Computed values

Task: estimate the PBE0-D3(BJ)/SMD//B3LYP-D4 result for the aqueous oxidation of the Si-H bond of Si-H on the dimer of a nine-atom cage cut from Si(100) and capped with H (a cluster model of silicon) by H2O2 (3 further explicit waters, etchant at 1 mol/L, multistep oxidation) (remark: this method missed its lab check).
Answer: Gibbs free energy of the reactant complex relative to the separated reactants at 25 °C 26.1 kJ/mol, first transition-state Gibbs energy referenced to infinitely separated reactants (silicon–oxygen bond formation and 2 hydrogen transfers, 25 °C) 104.0 kJ/mol, ΔG of the adduct intermediate with respect to the separate reactants at 25 °C 99.0 kJ/mol, ΔG(TS2) vs. separated reactants (H–O forming, Si–H and O–O breaking, 25 °C) 126.0 kJ/mol and ΔGPC relative to isolated reactants (T = 25 °C) -383.4 kJ/mol

Q: What does DLPNO-CCSD(T)/CBS//B3LYP-D4 plus ωB97M-V/SMD solvation give for HF₂⁻-induced rupture of the Si–Cl bond of SiH₃-Cl in aqueous media (3 further explicit waters, etchant at 1 mol/L, associative path) (remark: this method missed its lab check)?
A: The Gibbs free energy of the reactant complex relative to the separated reactants at 25 °C is 10.0 kJ/mol, the ΔG of the adduct intermediate with respect to the separate reactants at 25 °C is -19.1 kJ/mol and the ΔGPC relative to isolated reactants (T = 25 °C) is -29.6 kJ/mol.

Task: estimate the ωB97M-V/C-PCM//B3LYP-D4 result for the aqueous cleavage of the Si-C bond of Si(OSiH3)(OH)2-CH3 (a cluster model of a low-k organosilicate) by HF2⁻ (3 further explicit waters, etchant at 1 mol/L, associative path) (remark: this method missed its lab check).
Answer: Gibbs free energy of the reactant complex relative to the separated reactants at 25 °C 16.5 kJ/mol, ΔG_TS1 referenced to the separate reactants (Si–F bond making and H transfer, T = 25 °C) 98.0 kJ/mol, ΔG of the adduct intermediate with respect to the separate reactants at 25 °C 51.4 kJ/mol, free energy of the second transition state (Si–C bond breaking and hydrogen transfer) relative to the isolated reactants at 25 °C 163.2 kJ/mol and ΔGPC relative to isolated reactants (T = 25 °C) -88.6 kJ/mol

Task: estimate the PBE0-D3(BJ)/SMD//B3LYP-D4 result for the aqueous oxidation of the Si-H bond of Si-H at a corner of a ten-atom cage cut from silicon and capped with H, as on a (111) face (a cluster model of silicon) by HO2⁻ (3 further explicit waters, etchant at 1 mol/L, multistep oxidation) (remark: this method missed its lab check).
Answer: Gibbs free energy of the reactant complex relative to the separated reactants at 25 °C 17.5 kJ/mol, activation free energy from the separated reactants to the first transition state (Si–O bond formation) at 25 °C 39.2 kJ/mol, ΔG of the adduct intermediate with respect to the separate reactants at 25 °C 21.8 kJ/mol, ΔG(TS2) vs. separated reactants (H–O forming, Si–H and O–O breaking, 25 °C) 72.6 kJ/mol and ΔGPC relative to isolated reactants (T = 25 °C) -408.3 kJ/mol

Q: What does ωB97M-V/SMD//B3LYP-D4 give for the aqueous cleavage of the Si-H bond of Si(GeH3)(SiH3)2-H (a cluster model of SiGe) by F⁻ (3 further explicit waters, etchant at 1 mol/L, associative path) (remark: this method missed its lab check)?
A: The Gibbs free energy of the reactant complex relative to the separated reactants at 25 °C is 35.2 kJ/mol, the activation free energy from the separated reactants to the first transition state (Si–F bond formation) at 25 °C is 58.1 kJ/mol, the ΔG of the adduct intermediate with respect to the separate reactants at 25 °C is 48.7 kJ/mol, the ΔG(TS2, Si–H cleavage + H transfer) vs. separated reactants at 25 °C is 130.7 kJ/mol and the ΔGPC relative to isolated reactants (T = 25 °C) is -7.2 kJ/mol.

Q: What does PBE0-D3(BJ)/SMD//B3LYP-D4 give for the cleavage of the Ta–O bond by aqueous Cl⁻ in the TaO(OH)₂-OTaO(OH)₂ cluster model of Ta₂O₅ (3 further explicit waters, etchant at 1 mol/L, a path on which the metal first binds the new group) (remark: this method missed its lab check; includes the metal's uptake of water; the metal may hold too few waters; forms with a further bridge, which can be much lower, were left out)?
A: The Gibbs free energy of the reactant complex relative to the separated reactants at 25 °C is -58.7 kJ/mol, the activation free energy from the separated reactants to the first transition state (Ta–Cl bond formation) at 25 °C is -23.3 kJ/mol, the G(intermediate) − G(separated reactants) at 25 °C (bond intact, new non-aqua ligand on the metal) is -42.9 kJ/mol, the Gibbs energy at 25 °C of the second transition state, where the tantalum–oxygen bond breaks, referenced to infinitely separated reactants is -2.3 kJ/mol and the ΔGPC relative to isolated reactants (T = 25 °C) is -15.8 kJ/mol.

Task: estimate the r2SCAN-D4/SMD//B3LYP-D4 result for the aqueous cleavage of the Si-O bond of Si(OH)F2-OH by acid hydrolysis with H3O⁺ (3 further explicit waters, etchant at 1 mol/L, associative path) (remark: this method missed its lab check; probably too high, as the hydronium must stay beside the bond).
Answer: Gibbs free energy of the reactant complex relative to the separated reactants at 25 °C 22.9 kJ/mol, activation free energy from the separated reactants to the first transition state (Si–O bond formation) at 25 °C 56.1 kJ/mol, free-energy difference at 25 °C (first intermediate, an adduct, minus separated reactants) 45.5 kJ/mol, Gibbs free energy change from the separated reactants to the second intermediate, an adduct, at 25 °C 48.5 kJ/mol, relative Gibbs energy of intermediate 3 (adduct, 25 °C, separated reactants = 0) 46.6 kJ/mol and TS4 Gibbs energy ΔG referenced to the separate reactants at 25 °C (Si–O bond rupture) 56.6 kJ/mol

Q: What does PBE0-D3(BJ)/SMD//B3LYP-D4 give for Ge–Ge bond scission by OH⁻ in water for the germanium model cluster GeH₂F–GeH₃ (3 further explicit waters, etchant at 1 mol/L, associative path) (remark: this method missed its lab check)?
A: The Gibbs free energy of the reactant complex relative to the separated reactants at 25 °C is 34.7 kJ/mol, the free-energy difference at 25 °C (first intermediate, an adduct, minus separated reactants) is 1.1 kJ/mol, the free energy of intermediate 2, with the bond cleaved and a new group on the centre, relative to the isolated reactants at 25 °C is 61.2 kJ/mol, the TS3 free energy referenced to the free reactants (H transfer, 25 °C) is 75.5 kJ/mol and the ΔGPC relative to isolated reactants (T = 25 °C) is 4.8 kJ/mol.

Q: What does ωB97M-V/C-PCM//B3LYP-D4 give for H₃O⁺-assisted hydrolysis of the Ti–N bond of Ti(OH)₃-NHTi(OH)₃ (a model cluster for the oxidized titanium nitride surface) in water (3 further explicit waters, etchant at 1 mol/L, hydrolysis) (remark: this method missed its lab check; includes the metal's uptake of water; the metal may hold too few waters; forms with a further bridge, which can be much lower, were left out)?
A: The Gibbs free energy of the reactant complex relative to the separated reactants at 25 °C is -43.2 kJ/mol, the activation free energy ΔG‡ for breaking the Ti-N bond at 25 °C (referenced to infinitely separated reactants) is -14.3 kJ/mol and the ΔGPC relative to isolated reactants (T = 25 °C) is -88.4 kJ/mol.

Task: estimate the r2SCAN-D4/SMD//B3LYP-D4 result for the reaction of HBr with InCl₂(H₂O)–PH₂ (model compound for InP) that cleaves the In–P linkage in aqueous solution (3 further explicit waters, etchant at 1 mol/L, its parts already together, a path on which the metal first binds the new group) (remark: this method missed its lab check; includes the metal's uptake of water; the metal may hold too few waters).
Answer: Gibbs free energy of the reactant complex relative to the separated reactants at 25 °C 12.9 kJ/mol, activation free energy from the separated reactants to the first transition state (In–Br bond formation) at 25 °C 24.5 kJ/mol, Gibbs free energy of the first intermediate (bond intact, new non-water ligand on the metal) relative to the separated reactants at 25 °C -13.0 kJ/mol, ΔG‡(TS2, H transfer) measured from the separated reactants at 25 °C 23.9 kJ/mol, ΔG of the second intermediate vs. separated reactants (bond intact, new ligand other than H2O on the metal, 25 °C) -21.1 kJ/mol and Gibbs energy ΔG of the In–P bond-breaking transition state TS3 at 25 °C referenced to infinitely separated reactants -9.8 kJ/mol

Task: estimate the ωB97M-V/C-PCM//B3LYP-D4 result for the aqueous Ge(GeH₃)(OH)₂-H + OH⁻ reaction (Ge–H scission in a cluster model of Ge) (3 further explicit waters, etchant at 1 mol/L, associative path) (remark: this method missed its lab check).
Answer: Gibbs free energy of the reactant complex relative to the separated reactants at 25 °C 6.3 kJ/mol, activation free energy from the separated reactants to the first transition state (Ge–O bond formation) at 25 °C 28.3 kJ/mol, free-energy difference at 25 °C (first intermediate, an adduct, minus separated reactants) 12.1 kJ/mol, Gibbs energy at 25 °C of the second transition state, where the germanium–hydrogen bond breaks, referenced to infinitely separated reactants 83.2 kJ/mol, free energy of intermediate 2, with the bond cleaved and a new group on the centre, relative to the isolated reactants at 25 °C 71.1 kJ/mol and G(TS3, 2 H transfers) − ΣG(isolated reactants) at 25 °C 83.3 kJ/mol

Q: What does r2SCAN-D4/SMD//B3LYP-D4 give for hydrolysis of the Si–N bond in the silicon nitride cluster model Si(OH)₃-NH₂ by water in aqueous solution (no further explicit waters, etchant at 1 mol/L, associative path) (remark: this method missed its lab check)?
A: The Gibbs free energy of the reactant complex relative to the separated reactants at 25 °C is 4.2 kJ/mol, the ΔG_TS1 referenced to the separate reactants (Si–O bond making and H transfer, T = 25 °C) is 77.0 kJ/mol, the ΔG of the adduct intermediate with respect to the separate reactants at 25 °C is -16.7 kJ/mol, the Gibbs energy at 25 °C of the second transition state, where the silicon–nitrogen bond breaks, referenced to infinitely separated reactants is -5.0 kJ/mol and the ΔGPC relative to isolated reactants (T = 25 °C) is -49.3 kJ/mol.